r2SCAN meta-GGA predicts that chlorine atom in place of aluminum at the Σ5 [001](210) symmetric tilt grain boundary in L12 Al3Sc (Al-site substitution, d = 0.6 Å from the GB plane, GB area per solute 1.12 nm²) (remark: not checked against measurements; the solute relaxes over 1 Å off that site) has an impurity segregation energy with respect to a substitutional lattice site in bulk Al3Sc (negative if bound) of -0.75 eV.